Within r²SCAN, rhombohedral cobalt gallium vanadium selenide (CoGaV3Se8) [R3m] (T = 600 K) is found to have a lattice thermal conductivity of 2.7 W/(m K), a lattice thermal conductivity without isotope scattering of 2.7 W/(m K), a κ_lat (grain size 100 nm) of 1.8 W/(m K), a phonon thermal diffusivity D_ph of 1.4 mm²/s, a ρc_v of 1.98 MJ/(m³ K) and an anharmonic linewidth/frequency (heat-capacity-weighted, %) of 2.7.

orthorhombic potassium vanadium arsenide (K2VAs2) [Ibam] (T = 300 K) was studied in r2SCAN+rVV10, where its lattice thermal conductivity equals 2.2 W/(m K), its lattice thermal conductivity without isotope scattering equals 2.2 W/(m K), its κ_lat (grain size 100 nm) equals 1.7 W/(m K), its phonon thermal diffusivity D_ph equals 1.6 mm²/s, its ρc_v equals 1.34 MJ/(m³ K) and its anharmonic linewidth/frequency (heat-capacity-weighted, %) equals 2.1.

Within r2SCAN+U, monoclinic nickel gallium chromium oxide (NiGa2CrO6) [C2/c] (T = 600 K) is found to have a lattice thermal conductivity of 8.2 W/(m K), a lattice thermal conductivity without isotope scattering of 8.3 W/(m K), a κ_lat (grain size 100 nm) of 5.2 W/(m K), a phonon thermal diffusivity D_ph of 2.3 mm²/s, a ρc_v of 3.63 MJ/(m³ K) and an anharmonic linewidth/frequency (heat-capacity-weighted, %) of 2.1.

monoclinic NiP2 (T = 600 K) was studied in r²SCAN, where its lattice thermal conductivity along the a axis equals 15 W/(m K), its lattice thermal conductivity κ_l in the b direction equals 22 W/(m K) and its κ_L along c equals 26 W/(m K).

monoclinic AsSe2 [C2] (T = 300 K) was studied in r2SCAN+rVV10, where its lattice thermal conductivity along the a axis equals 1.5 W/(m K), its lattice thermal conductivity κ_l in the b direction equals 1.3 W/(m K) and its κ_L along c equals 0.67 W/(m K).

Within r2SCAN+U, triclinic MnCaP2O7 [P-1] (T = 300 K) is found to have a lattice thermal conductivity of 2.3 W/(m K), a lattice thermal conductivity without isotope scattering of 2.3 W/(m K), a κ_lat (grain size 100 nm) of 2.0 W/(m K), a phonon thermal diffusivity D_ph of 0.98 mm²/s, a ρc_v of 2.34 MJ/(m³ K) and an anharmonic linewidth/frequency (heat-capacity-weighted, %) of 3.0.

Within r2SCAN+rVV10, sudovikovite (PtSe2) (T = 600 K) is found to have a lattice thermal conductivity of 18 W/(m K), a lattice thermal conductivity without isotope scattering of 18 W/(m K), a κ_lat (grain size 100 nm) of 11 W/(m K), a phonon thermal diffusivity D_ph of 9.1 mm²/s, a ρc_v of 1.93 MJ/(m³ K) and an anharmonic linewidth/frequency (heat-capacity-weighted, %) of 0.81.

Within r2SCAN+U, orthorhombic MoPO4 [Cmcm] (T = 600 K) is found to have a lattice thermal conductivity of 12 W/(m K), a lattice thermal conductivity without isotope scattering of 12 W/(m K), a κ_lat (grain size 100 nm) of 7.2 W/(m K), a phonon thermal diffusivity D_ph of 3.9 mm²/s, a ρc_v of 3.02 MJ/(m³ K) and an anharmonic linewidth/frequency (heat-capacity-weighted, %) of 2.2.

Within r²SCAN, tetragonal copper indium aluminum sulfide (Cu2InAlS4) [I-4] (T = 300 K) is found to have a lattice thermal conductivity along the a axis of 6.4 W/(m K), a lattice thermal conductivity κ_l in the b direction of 6.4 W/(m K) and a κ_L along c of 5.9 W/(m K).

Within r²SCAN, monoclinic aluminum ruthenium oxide (AlRuO4) [P2_1/c] (T = 600 K) is found to have a lattice thermal conductivity along the a axis of 10 W/(m K), a lattice thermal conductivity κ_l in the b direction of 10 W/(m K) and a κ_L along c of 12 W/(m K).

Within r²SCAN, HgAl2S4 [Fd-3m] (at 300 K) is found to have a lattice thermal conductivity of 3.6 W/(m K), a lattice thermal conductivity without isotope scattering of 3.6 W/(m K), a κ_lat (grain size 100 nm) of 2.7 W/(m K), a phonon thermal diffusivity D_ph of 1.9 mm²/s, a ρc_v of 1.86 MJ/(m³ K) and an anharmonic linewidth/frequency (heat-capacity-weighted, %) of 2.3.

AlNb2C MAX phase [P6_3/mmc] (T = 600 K) was studied in r²SCAN (remark: metallic, and in good metals electrons carry most of the heat; by r2SCAN, their part is 45 W/(m K) at 300 K; the lattice part leaves out scattering by electrons, so may be too high), where its lattice thermal conductivity along the a axis equals 21 W/(m K), its lattice thermal conductivity κ_l in the b direction equals 21 W/(m K) and its κ_L along c equals 12 W/(m K).